Computed values

crystal & symmetry & system & method & remark & result \\
\hline
gaseous CH2FO & - & name: fluoromethoxy radical & ωB97X-D3(BJ) & - & Hirshfeld charge q(F) -0.14 e; stockholder (Hirshfeld) charge on the CH2 group 0.25 e; Hirshfeld charge q(O) -0.11 e; Hirshfeld spin density on F 0.00; spin population (Hirshfeld) of the CH2 moiety 0.21; Hirshfeld spin density on O 0.79 \\
Y5S7 & C2/m & r2SCAN structure, axes b < c < a & HSE06 + Boltzmann transport with a constant relaxation time & the same calculation in r2SCAN missed its lab check on Hall coefficients for a constant mean free path; a component's sign depends on the scattering that is assumed; so anisotropic that a polycrystal's value can lie far from the mean & ordinary Hall effect (OHE) coefficient averaged over orientations at 295 K (weak field, negative for electrons) -12.4 ×10⁻¹⁰ m³/C \\
Si-I & - & Mn_Si, total magnetic moment 3 μB for q = 0 and 4 μB for q = -1 & HSE06 & may be a broken-symmetry spin state; such barriers missed their lab check, and real ones can be far lower & Marcus barrier for conduction-band electron capture by the 0 charge state 0.42 eV; Marcus barrier height for hole trapping at the defect with charge -1 0.64 eV \\
isolated system of one neutral iron atom and one neutral krypton atom & - & lowest state found, impact parameter b = 0, vs. Ecm & scalar-relativistic ωB97M-V & not checked against measurements & minimum internuclear distance at a collision energy of 1000 eV 0.573 Å; minimum internuclear distance at a collision energy of 3000 eV 0.3965 Å \\
amorphous Al2O3 with an amorphous HfO2 overlayer & - & O atom (bonded to 3 Hf at 2.06 to 2.15 Å; 0.7 Å into the amorphous HfO2 from the interface) in a stack & HSE06 & one small model of the interface & q_IAO(O) in the ground state -0.76 e \\
(104)[010] symmetric tilt grain boundary in WSi2 with the C11b structure & - & - & r2SCAN & - & distance from the center of the largest interstitial hole to the nearest nucleus 2.09 Å \\
low-density non-crystalline InGaZnO4 (mass density 4.75 g/cm³) & - & O atom (bonded to 2 In and 1 Zn; 3.48 Å from the defect) at interstitial H (charge +1; as a hydroxyl; nearest metals Zn at 2.6 Å, Zn at 2.6 Å and In at 3.1 Å) & HSE06 on r²SCAN geometries & such values missed their lab check; a learned potential made the glass & ¹⁷O NMR quadrupolar coupling parameter C_Q 5.10 MHz \\
gas-phase silylation SiH2Cl2 + SiH2Cl2 → SiHCl2SiHCl2 + H2 & - & - & transition-state theory with Eckart tunneling on PBE0-D3(BJ)//ωB97X-D3(BJ) & not checked against measurements & log10 of the high-pressure-limit rate constant (cm³ molecule⁻¹ s⁻¹) at 100 °C -48.3; log10 of the high-pressure-limit rate constant (cm³ molecule⁻¹ s⁻¹) at 200 °C -41.3; log10 of the high-pressure-limit rate constant (cm³ molecule⁻¹ s⁻¹) at 300 °C -36.6; log10 of the high-pressure-limit rate constant (cm³ molecule⁻¹ s⁻¹) at 400 °C -33.2 \\
reaction Ti(C6H6)2(g) + 3/2 [AlCl3]2(g) + 9/2 H2(g) → Al3Ti(s) + 2 C6H6(g) + 9 HCl(g) & - & - & rev-vdW-DF2 & this method missed its lab check, putting depositions too far uphill & reaction energy (electronic) 9.41 eV; thermodynamic driving force as ΔG of reaction at 200 °C, each gas at 1 bar 6.63 eV; thermodynamic driving force as ΔG of reaction at 300 °C, each gas at 1 bar 6.05 eV; thermodynamic driving force as ΔG of reaction at 400 °C, each gas at 1 bar 5.49 eV \\
amorphous GaF3 & - & reaction Ga* + 3 F* + 3 CH4(g) → Ga vacancy + Ga(CH3)3(g) + 3 HF(g) at a top Ga atom (originally bonded to 5 F), 1.39 nm² cell & RPBE//r²SCAN+rVV10 & r2SCAN+rVV10 missed its lab check on which materials etch; one site of one small amorphous model & ΔE_overall per atom removed 4.55 eV \\
hydroxylated m-ZrO2(-111) at a bridging OH coverage of 4.5 nm⁻² & - & O atom (in C7H12HfNO; bonded to H and Hf, and to Zr of the surface; accepting an H bond from O) of the adsorbed product of the step O-Hf(C5H5)(NMe2)2* + H2O → O-Hf(C5H5)(NMe2)(OH)* + HNMe2 (earlier: HfCp(NMe2)3 binds at O-H and loses NMe2 as HNMe2), surface coverage 0.75 nm⁻² & r²SCAN on r²SCAN+rVV10 geometries & the product may have lower forms & initial-state Bader charge of O (no core hole) -1.32 e; net Bader charge of the core-ionized oxygen atom, core-hole charge included -0.83 e; increase in the adsorbate's Bader electron population with the core hole (an overestimate of the charge transfer) 0.20 \\
IrCl(CO) + CO dissociation channel of the isolated IrCl(CO)2 molecule & - & - & ωB97M-V//ωB97X-D3(BJ) & not checked against measurements; includes a large, rough spin-orbit shift & bond cleavage energy at 0 K 2.24 eV \\
hydroxylated α-Al2O3(0001) with 15.3 bridging OH/nm², after adsorption of 4.4 HCl/nm² & - & reaction HCl(g) → HCl(surface, split or whole), A = 1.37 nm² per surface cell & RPA@PBEsol//r²SCAN+rVV10 & not checked against measurements & average reaction energy from zero to this coverage -0.45 eV \\
α-cristobalite SiO2(101) with 4.9 Q³ silanols/nm² & - & O atom (in Cl3H2HfO3Sn; bonded to Sn and Hf; accepting an H bond from O) of the adsorbed product of the step Sn-O-H* + HfCl4 → Sn-O-HfCl3* + HCl (earlier: SnCl4 binds at O-H and loses Cl as HCl, then H2O replaces the grafted group's Cl with OH, releasing HCl (three times)), surface coverage 0.61 nm⁻² & r²SCAN+rVV10 & the product may have lower forms & length of the O–Sn bond 1.95 Å; length of the O–Hf bond 1.97 Å; d(H···A) of the H-bond accepted from O 2.18 Å; height relative to the topmost heavy atom of the surface before adsorption 1.5 Å \\
cubic Sc2O3 & Ia-3, no. 206 & Cr_i & DD-RSH-CAM & - & distance between Cr and its nearest neighbor O in the +4 charge state 1.86 Å; distance between Cr and its nearest neighbor O in the +3 charge state 1.98 Å; distance between Cr and its nearest neighbor O in the +2 charge state 2.03 Å; distance between Cr and its nearest neighbor O in the +1 charge state 2.12 Å; distance between Cr and its nearest neighbor O in the 0 charge state 2.16 Å \\
isolated system of one neutral beryllium atom and one neutral mercury atom & - & lowest state found, impact parameter b = 0, vs. Ecm & scalar-relativistic r²SCAN & not checked against measurements & minimum internuclear distance at a collision energy of 1 eV 1.925 Å; minimum internuclear distance at a collision energy of 3 eV 1.689 Å; minimum internuclear distance at a collision energy of 10 eV 1.385 Å; minimum internuclear distance at a collision energy of 30 eV 1.108 Å; minimum internuclear distance at a collision energy of 100 eV 0.835 Å; minimum internuclear distance at a collision energy of 300 eV 0.606 Å \\